We ran r2SCAN meta-GGA on MoRu2Al [Fm-3m] (remark: doubtful: the average over energy may be far from the value at the Fermi level itself, and can even change the other way) and found that its density of states within about 0.2 eV of the Fermi energy is 1.075 states/eV per atom. When AlBNP [P3m1] is calculated with DFT (PBEsol), the C13 is 60.28 GPa, the C33 is 392.4 GPa, the C44 is 78.08 GPa, the polycrystalline Poisson's ratio ν (Hill average) is 0.227, the speed of sound (longitudinal, polycrystalline) is 10.39 km s⁻¹ and the polycrystalline transverse sound velocity is 6.178 km s⁻¹. We ran DFT (PBEsol) on TaNbCN [P3m1] (remark: without LO-TO splitting) and found that its ω_max(Γ) is 619 cm^-1. We ran DFT (PBEsol) on zinc-blende ZnSe and found that its electron band mass is 0.09 m_0. Experiment gives it an electron mass of 0.16 m_e (298 K, density-of-states). We ran MACE-MPA-0 (machine-learned potential) on WMoCSi [P3m1] (remark: without LO-TO splitting) and found that its ω_max(Γ) is 506 cm^-1. When RuCuTi2 [P4/mmm] is calculated with PET-OMAD-S (machine-learned potential) (remark: without LO-TO splitting), the ω_max(Γ) is 315 cm^-1. We ran PBE+D3(BJ) on Mg2ZnO3 [I4/mmm] (ε_biax = +1.5% in the (001) plane) and found that its electron band mass is 0.29 m_0. When NbRu3Al2 [P-3m1] is calculated with PET-OMAD-S (machine-learned potential), the B_0 is 218 GPa. We ran DFT (PBEsol) on β-Sn [I41/amd] (ε_biax = +2% in the (001) plane) and found that its density of states within about 0.2 eV of the Fermi energy is 0.487 states/eV per atom, its average v_F is 12.62 10⁵ m/s, its free-carrier plasma energy averaged over all directions is 9.147 eV, its in-plane Drude plasma frequency is 9.457 eV, its c-axis unscreened plasma energy is 8.492 eV and its ρ × λ (directional average) is 8.203 10⁻¹⁶ Ω m². When rock-salt KBr [Fm-3m] (at 1.5 GPa) is calculated with PET-OMAD-S (machine-learned potential), the G_VRH is 9.01 GPa, the Young's modulus E in the Hill approximation is 23.81 GPa, the C11 is 53.43 GPa, the C12 is 6.54 GPa, the C44 is 4.14 GPa and the polycrystalline Poisson's ratio ν (Hill average) is 0.321. When KBr (Fm-3m) at ambient pressure is measured, the Poisson's ratio is 0.28 (polycrystal, 298 K). When KBr (NaCl structure, Fm-3m) at ambient pressure is measured, the C12 is 5.7 GPa (single crystal, 298 K, adiabatic, ultrasonic). When KBr (NaCl type, Fm-3m) at ambient pressure is measured, the C11 is 35 GPa (single crystal). When KBr (cubic, Fm-3m) at ambient pressure is measured, the Young's modulus is 26.9 GPa (single crystal). When KBr (rock-salt, Fm-3m) at ambient pressure is measured, the C44 is 5.1 GPa (single crystal, 293 K). When KBr (rocksalt, Fm-3m) at ambient pressure is measured, the shear modulus is 7.2 GPa. When RbO3Br [R3m] (+1% biaxial strain in the (0001) plane, other dimensions held) is calculated with DFT (PBEsol), the calculated min. direct gap is 3.781 eV. When Ca3Pb [Pm-3m] is calculated with DFT (PBE), the heat of formation is -0.39 eV atom⁻¹.